Computed values

Crystal	Space group	System	Method	Remark	Result
Ba2SrTi3O9	P4mm	neutral O vacancy (site 5 of 6), 30-atom cell	PBE	-	mean outward shift of the defect site's first shell of neighbours 0.108 Å; largest shift of a host atom 0.143 Å
tetragonal ordered Hf₀.₂₅Zr₀.₅Ti₀.₂₅O₂	P4̄2m	neutral Zr-site vacancy (V_Zr), periodic cell with 24 atoms	PBEsol	-	mean outward shift of the defect site's first shell of neighbours 0.203 Å; largest shift of a host atom 0.251 Å
rhombohedral ordered GaP₀.₅Sb₀.₅	R3m	neutral antisite Ga on the P sublattice (Ga_P), periodic cell with 28 atoms	PBE	-	mean outward shift of the defect site's first shell of neighbours 0.016 Å; largest shift of a host atom 0.085 Å
orthorhombic ordered Pt₅InAs₀.₅P₀.₅	Pmmm	neutral antisite As on the In sublattice (As_In), periodic cell with 28 atoms	LDA	-	mean outward shift of the defect site's first shell of neighbours -0.013 Å; largest shift of a host atom 0.035 Å
trigonal ordered Mg₀.₅Zn₀.₅O	P3m1	neutral Mg-site vacancy (V_Mg) (site 1 of 3), periodic cell with 36 atoms	PBEsol	-	mean outward shift of the defect site's first shell of neighbours 0.288 Å; largest shift of a host atom 0.309 Å
rhombohedral cobalt platinum silicide CoPtSi₄	R3̄m	neutral antisite Co on the Pt sublattice (Co_Pt), periodic cell with 24 atoms	PBEsol	-	mean outward shift of the defect site's first shell of neighbours -0.126 Å; largest shift of a host atom 0.139 Å
cubic ordered ZnTe₀.₂₅Se₀.₇₅	P4̄3m	neutral antisite Zn on the Se sublattice (Zn_Se), periodic cell with 32 atoms	PBE	doubtful: the result may have an error that comes from the set-up or the analysis	mean outward shift of the defect site's first shell of neighbours -0.069 Å
tetragonal magnesium zinc oxide MgZn₂O₃	I4̄m2	neutral Mg-site vacancy (V_Mg), 30-atom supercell at -2.4% (001) epitaxial strain	PBEsol	-	mean outward shift of the defect site's first shell of neighbours 0.159 Å; largest shift of a host atom 0.168 Å